Simulation summary

Formula, System, Functional, Remark, "Adsorption energy for molecular (undissociated) adsorption, negative if favourable [eV]"
"methylated amorphous SiO2 as a model for SiOCH, with 2.8 Si–CH3 nm⁻² and 1.4 OH nm⁻²", "CF3C2H4SH adsorbed, 1.45 nm² cell", optB88-vdW//r2SCAN+rVV10, not checked against measurements; one patch of a glass that a learned potential made; the slab may have a lower form, -0.91
bare Ru(0001) surface, "tetrakis(tert-butoxo)hafnium adsorbed on a full inhibitor layer of 3-hexyne (bound by hexyne → C6H9* + ½ H2; 3.2 per nm²), less one molecule per cell,, 1.57 nm² cell", optB88-vdW//r2SCAN+rVV10, not checked against measurements, -1.12
amorphous HfO2 surface bearing 6.7 OH groups per nm², "H2O adsorbed on a full inhibitor layer of hexanethiol (bound by HexSH + OH* → C6H13S* + H2O; 4.2 per nm²), 1.19 nm² cell", rev-vdW-DF2//r2SCAN+rVV10, r2SCAN+rVV10 missed its lab check on layers' densities and losses; one patch of a glass that a learned potential made, -0.58
amorphous Al2O3 surface bearing 7.2 OH groups per nm², "WF6 adsorbed, 1.11 nm² cell", ωB97M-V//r2SCAN+rVV10, not checked against measurements; includes a surface proton's move; one patch of a glass that a learned potential made; the slab has a lower form, -2.02